## gas-phase reaction [Ga(SH)3]2 → 2 Ga(SH)3
a collision-limit estimate on ωB97M(2)//PBE0-D3(BJ) results
remark: not checked against measurements
common logarithm of an upper bound on the high-pressure-limit rate constant in s⁻¹ at 200 °C: 8.5
common logarithm of an upper bound on the high-pressure-limit rate constant in s⁻¹ at 300 °C: 10.3
common logarithm of an upper bound on the high-pressure-limit rate constant in s⁻¹ at 400 °C: 11.6